{"formula": "an O vacancy with added F near the interface of amorphous HfO2 on amorphous InGaZn4O7", "case": "1.8 Å into the amorphous InGaZn4O7 from interface 1", "xc": "r2SCAN", "remark": "one site in one model; a lower structure may be missing; not checked against measurements", "binding energy (positive if bound) relative to interstitial F 6.1 Å into the amorphous InGaZn4O7 (Fermi level at the VBM of amorphous InGaZn4O7) [eV]": 0.97, "binding energy (positive if bound) relative to interstitial F 6.1 Å into the amorphous InGaZn4O7 (Fermi level at mid-gap of amorphous InGaZn4O7) [eV]": 0.97, "binding energy (positive if bound) relative to interstitial F 6.1 Å into the amorphous InGaZn4O7 (Fermi level at the CBM of amorphous InGaZn4O7) [eV]": 0.97}